DFT results

When Na2InGaSe4 (No. 82) is calculated with r2SCAN, the volume is 28.4 Å³ per atom. When a P_O center in AgBO2 (No. 122) (substituted fraction x = 1/16) is calculated with N12 (remark: doubtful: the moment doesn't fit the electron count, so bands are partly filled on this k-mesh), the net spin moment of the cell is 0.706 μB and the largest spin moment on one atom is 0.107 μB. We ran HISS on La3Ti2N6 (No. 139) and found that its theoretical band gap is 0.00 eV. We ran LDA on the (110) surface of Bi2SeO6 (Ccce) (5.3 Å film) and found that its electron affinity is 3.73 eV. When a (010)-oriented Sr4SbBr5 surface (No. 12) (4.6 Å thick) is calculated with HISS, the theoretical band gap is 2.26 eV. When Bi substituting for Cu in Cu6MnO8 (I4/mmm) (1 in 12) is calculated with r2SCAN, the density of states within about 0.4 eV of the Fermi level is 0.249 states/eV per atom. We ran r2SCAN on a Cd_In center in Hf2CrIn (No. 123) (substituted fraction x = 1/8) and found that its density of states within about 0.4 eV of the Fermi level is 0.671 states/eV per atom. We ran vdW-DF2 on a Sb_Ge center in BaNiGe (No. 62) (substituted fraction x = 1/8) (remark: doubtful: it includes the strain energy of another functional's geometry) and found that its substitution energy is -0.38 eV. When the (10-10) surface of NbPdSi (P-62m) (3.7 Å film) is calculated with PBEsol, the theoretical band gap is 0.00 eV. We ran BEEF-vdW on Ti7Nb3 (No. 12) and found that its density of states within about 0.2 eV of the Fermi level is 1.639 states/eV per atom. When a Zn_Ga center (site 2 of 2) in In2Ga2S3Se3 (No. 146) (doped with 12.5% zinc) is calculated with r2SCAN, the theoretical gap between filled and empty levels is 0.000 eV. When a (0001)-oriented ordered Sn0.5Ge0.5 surface (No. 194) (d_slab = 7.1 Å, hydrogen termination) is calculated with LDA, the electron affinity is 4.14 eV. We ran HSE06 on a Hf_Sc center in LaScTiIr2 (No. 119) (substituted fraction x = 1/5) and found that its substitution energy is 0.05 eV. We ran HSE06 on Pt substituting for Ni (5-fold site) in Sr2CuNi3Sb4 (C222) (1 in 9) and found that its substitution energy is -0.73 eV. When a 2D sheet of MoTe2 (No. 187) (3 ML) is calculated with r2SCAN+rVV10, the cleavage energy is 0.35 J/m². We ran PBEsol on a neutral Si vacancy in CaAlSiN3 (P21) (36-atom cell, from the pure elements) and found that its formation energy is 11.77 eV. When MnCo4Ge6 (No. 121) is calculated with PBEsol, the transverse speed of sound in a polycrystal is 3.118 km/s and the elastic Debye temperature is 427.7 K. When CsRbMn2Br6 (No. 187) is calculated with LDA (remark: not the ground state; doubtful: it includes the strain energy of another functional's geometry), the formation energy is -1.31 eV per atom. We ran PBEsol on Mn3Co4Ga (No. 139) and found that its net magnetic moment is 1.50 μB per atom. We ran r2SCAN+SOC on a (010)-oriented Sr2CaGa2Ge2 surface (No. 71) (6.9 Å thick) (remark: doubtful) and found that its density of states within about 0.2 eV of the Fermi level is 0.571 states/eV per atom. When BC2V6 (R-3) is calculated with r2SCAN, the density of states within about 0.4 eV of the Fermi level is 0.667 states/eV per atom and the energy of mixing from CV2 and BV2 in the P-3m1 structure is 2.402 meV/atom. We ran r2SCAN on a Mg_Cu (q = 0) center in MgScCuZn (No. 216) (vs. pure elements, 32 atoms/cell) and found that its formation energy is 0.57 eV. We ran r2SCAN on a Ca_Zr center in rock-salt ZrN (No. 225) (substituted fraction x = 1/27) and found that its density of states within about 0.4 eV of the Fermi level is 0.293 states/eV per atom. When La4CoBi2 (No. 65) is calculated with PBEsol, the lattice constant a is 5.137 Å, the lattice constant b is 16.57 Å, the lattice constant c is 4.827 Å, the density is 8.343 g/cm³, the mean distance to the nearest neighbour is 2.884 Å and the mean distance from Bi to its 16 nearest neighbours is 3.841 Å.